Calculated properties

Q: What does DFT (PBEsol) give for a neutral W monovacancy (VW) in a sheet of NbWS2Te2 (36-atom cell)?
A: The mean density of states in a window of roughly ±0.4 eV centred on EF is 0.481 states/eV per atom.

Q: What does DFT (r2SCAN) give for a substitutional Se impurity at the Br site (SeBr) (4-fold site) in Na2FeBr4 in Cmmm (1 in 16)?
A: The total spin magnetic moment of the cell is 17 Bohr magnetons and the highest spin moment of any atom is 3.707 Bohr magnetons.

Task: estimate the DFT (r2SCAN) result for a substitutional C impurity at the Se site (CSe) in cubic CdSe in F-43m (1 in 16).
Answer: a-axis length 6.070 angstrom, mean distance between the dopant and its 4 nearest neighbours 2.251 angstrom and change in cell volume per atom -3.101 %

Q: What does OFR2 give for Cu2NiSnO4 in P2/m?
A: The calculated largest spacing between adjacent energy levels near the Fermi level is 0.407 eV and the calculated energy gap between occupied and unoccupied states is 0.407 eV.

Q: What does DFT (PBEsol) give for a neutral W-on-Li antisite (WLi) in Li2WF6 in P-31m (27-atom cell)?
A: The mean density of states in a window of roughly ±0.4 eV centred on EF is 0.848 states/eV per atom.

Q: What does DFT (PBEsol) give for ordered Ba0.25Sr0.75CdSbBr in Pm?
A: The volumetric mass density is 5.392 g cm⁻³, the avg. NN distance rNN is 2.962 angstrom, the a-axis length is 8.215 angstrom, the b-axis length is 4.746 angstrom, the c lattice constant is 13.36 angstrom and the conventional-cell β is 101.6 deg.

Task: estimate the DFT (r2SCAN) result for neutral F in an interstitial position (F(i)) in LiInRh4O8 in F-43m (28-atom cell, from the pure elements).
Answer: defect formation enthalpy ΔHf -1.14 eV

Q: What does hybrid DFT (HSE06) give for a neutral Br monovacancy (VBr) (4-fold site) in Na3Tl2Br5 in C2/m (30-atom cell)?
A: The calculated largest spacing between adjacent energy levels near the Fermi level is 2.915 eV, the calculated energy gap between occupied and unoccupied states is 0.688 eV, the total spin magnetic moment of the cell is 1 Bohr magnetons and the highest spin moment of any atom is 0.138 Bohr magnetons.

Q: What does MS0 give for SrGe2P2 in R-3m?
A: The mean density of states in a window of roughly ±0.4 eV centred on EF is 0.074 states/eV per atom.

Task: estimate the DFT (r2SCAN) result for the (110) surface of Ba4Mg5La in P4/mmm (8.9 Å film).
Answer: work function 2.64 eV

Task: estimate the r2SCAN+SOC result for a substitutional Be impurity at the Au site (BeAu) in Au3Cu in Pm-3m (1 in 24).
Answer: ΔE_sub 0.27 eV

Q: What does DFT (r2SCAN) give for a NbIr(001) slab in P2_1/m (14.6 Å film) (remark: doubtful: it includes the strain energy of another functional's geometry)?
A: The surface energy is 2.29 J/m².

Task: estimate the DFT (r2SCAN) result for a FrOsF6(11-20) slab in R-3 (4.0 Å film).
Answer: surface energy 0.11 J/m²

Task: estimate the DFT (r2SCAN) result for S substituting for F in SrPdF6 in R-3 (1 in 24) (remark: doubtful: it includes the strain energy of another functional's geometry).
Answer: ΔE_sub 3.37 eV

Task: estimate the vdW-DF2 result for a substitutional Cr impurity at the Zn site (CrZn) in wurtzite ZnTe (1 in 18).
Answer: total spin magnetic moment of the cell 4.001 Bohr magnetons and highest spin moment of any atom 3.565 Bohr magnetons

Task: estimate the rev-vdW-DF2 result for Ta4MoS3Se7 in Cm.
Answer: mean density of states in a window of roughly ±0.4 eV centred on EF 0.549 states/eV per atom

Task: estimate the DFT (PBEsol) result for ZrAg2Sn in Fm-3m.
Answer: calculated band gap 0.00 eV

Task: estimate the hybrid DFT (HSE06) result for a neutral vanadium-on-Li antisite in Li2BaMnV2O8 in P-3 (42-atom cell).
Answer: average outward displacement of the defect's nearest neighbors -0.073 angstrom and maximum atomic displacement in the host lattice 0.102 angstrom

Task: estimate the DFT (r2SCAN) result for MnPd4CuNi3 in Fmm2.
Answer: volume per atom 13.1 A^3/atom

Task: estimate the DFT (r2SCAN) result for a CaCo4As2(001) slab in P4_2/mnm (9.0 Å film).
Answer: calculated band gap 0.00 eV

Task: estimate the optB88-vdW result for a neutral Te monovacancy (VTe) (site 1 of 4) in TiPt3Te8 in P-3m1 (36-atom cell).
Answer: mean density of states in a window of roughly ±0.4 eV centred on EF 0.538 states/eV per atom

Task: estimate the PET-OMat-S (machine-learned potential) result for a Fe2Ni3Cu(110) slab in P4/mmm (3.5 Å film).
Answer: surface energy 2.28 J/m²

Task: estimate the hybrid DFT (HSE06) result for a RuInO4(010) slab in P2/c (11.4 Å film) (remark: not the ground state).
Answer: electron affinity (EA) 4.89 eV

Q: What does DFT (r2SCAN) give for the (10-10) surface of Zr3C2N in P-3m1 (8.5 Å film)?
A: The surface energy is 3.81 J/m².

Q: What does DFT (r2SCAN) give for a substitutional Sr impurity at the Ba site (SrBa) in BaAgSi in P2_13 (1 in 8)?
A: The a-axis length is 6.885 angstrom, the mean distance between the dopant and its 20 nearest neighbours is 3.854 angstrom and the change in cell volume per atom is -0.907 %.

Task: estimate the DFT (r2SCAN) result for Zr substituting for Ta in Ta2MoMn in P4/mmm (1 in 16).
Answer: ΔE_sub 0.58 eV

Task: estimate the DFT (PBEsol) result for the (100) surface of ScCoH3 in Cmcm (5.2 Å film).
Answer: height difference between the highest and lowest nuclei in the film 3.959 angstrom and shortest interatomic distance 1.572 angstrom

Q: What does PET-MAD-S 1.6 (machine-learned potential) give for Bi substituting for Ir in LaIrSiN in P4/nmm (1 in 8)?
A: The ΔE_sub is 5.14 eV.

Task: estimate the PBEsol+SOC result for a Co2Pt3Ni(0001) slab in P-3m1 (6.4 Å film).
Answer: work function 5.24 eV

Q: What does BEEF-vdW give for a substitutional La impurity at the Sr site (LaSr) in SrPtPd2As in C2/m (1 in 6)?
A: The mean density of states in a window of roughly ±0.4 eV centred on EF is 0.465 states/eV per atom.

Q: What does HISS give for a diamond cubic Si(311) slab (13.1 Å film, hydrogen-capped)?
A: The electron affinity (EA) is 3.50 eV.

Q: What does DFT (PBEsol) give for Pb6Se5Te in P-3m1?
A: The lowest Γ-point phonon frequency excluding acoustic modes (imaginary reported as negative) is 27.33 1/cm.